DFT-r2SCAN run on Ca2ScMn6Si6 (No. 139) finished: cell volume per atom = 17 Å³/atom
DFT-r2SCAN run on Ti4AsN3 (No. 194) finished: cell volume per atom = 11 Å³/atom
DFT-r2SCAN run on K4P2O7 (P63/mmc) finished: cell volume per atom = 17 Å³/atom
r2SCAN+rVV10 run on Li3Ag2 (No. 63) finished: cell volume per atom = 16 Å³/atom
DFT-r2SCAN run on InAl2P3 (No. 44) finished: cell volume per atom = 22 Å³/atom
DFT-r2SCAN run on eta-Hf3N2 (R-3m) finished: cell volume per atom = 14 Å³/atom
DFT-r2SCAN run on Sr2Ti2As2OF2 (No. 139) finished: cell volume per atom = 18 Å³/atom
DFT-r2SCAN run on La2Be2O5 (No. 15) finished: cell volume per atom = 11 Å³/atom